Calculated properties

IrSi deposition on the Si-terminated (011) face of IrSi (indexed with b < a < c) by thermal ALD with successive exposures to IrH(PF$_3$)$_4$ and Si$_3$H$_8$ (doses: 10 Pa for 2 s then 100 Pa for 10 s, with 5 s purges) was studied in a mean-field microkinetic model on RPBE//rev-vdW-DF2 (worse than guessing on published processes) (remark: this model missed its lab check; growth from the precursor alone may be false; saturation is unsure, as dense layers rebuild the surface; no growth of IrSi; that may be false, as this functional puts deposition too far uphill), where its net Si growth per cycle at 200 °C equals 0.0055 atoms/nm² and its net Si growth per cycle at 300 °C equals 0.00 atoms/nm².
Within a mean-field microkinetic model on RPBE//rev-vdW-DF2 (worse than guessing on published processes), thermal ALD of TiSi$_2$ from TiF$_4$ with successive Si$_2$Cl$_6$ and H$_2$ doses, on the (021) face (a < c < b) of C49-TiSi$_2$ terminated by Si (doses: 10 Pa for 2 s then 100 Pa for 10 s then 100 Pa for 10 s, with 5 s purges) (remark: this model missed its lab check; some by-products' volatility is assumed; no growth of TiSi2; that may be false, as this functional puts deposition too far uphill) is found to have a net Si growth per cycle at 400 °C of 0.00 atoms/nm² and a net Ti growth per cycle at 400 °C of 0.00 atoms/nm².
thermal ALD of ZrSi2 on Si-terminated ZrSi2(021) (axes c < a < b) from ZrCpCl3, then SiCl4, then H2 (doses: 10 Pa for 2 s then 100 Pa for 10 s then 100 Pa for 10 s, with 5 s purges) was studied in a mean-field microkinetic model on rev-vdW-DF2 (worse than guessing on published processes) (remark: this model missed its lab check; the model has no sink for the precursor's carbon, so any that stays limits growth; some by-products' volatility is assumed; no growth of ZrSi2, with solid ZrCl3 favoured; that may be false, as this functional puts deposition too far uphill), where its net Si growth per cycle at 100 °C equals 0.00 atoms/nm², its net Zr growth per cycle at 100 °C equals 0.00 atoms/nm², its net Si growth per cycle at 200 °C equals 0.00 atoms/nm² and its net Zr growth per cycle at 200 °C equals 0.00 atoms/nm².